| Formula | Symmetry | System | Functional | Remark | CBM depth below vacuum [eV] |
|---|---|---|---|---|---|
| MgMnO6Sc2 (11-20) | R-3 | film thickness 5.3 Å | HSE06 hybrid DFT | - | 4.3 |
| Pt3Se4Te2 | Cm | 2D sheet, 1 ML | r²SCAN+D3(BJ)-ATM | doubtful | 4.0 |
| BMg3N3 (0001) | P63/m | film thickness 4.5 Å | HSE06 hybrid DFT | - | 2.5 |
| Cd2In2O5 (11-20) | R3m | film thickness 7.1 Å | GGA-PBEsol | - | 5.2 |